Computed values

Formula, Space group, Method, Remark, Zero-bias specific tunnel resistance [log₁₀ of Ω cm²]
monoclinic Mg2ZnS3, "Cc, no. 9", "Kwant, on bands from HSE06 with spin-orbit coupling", or more, 5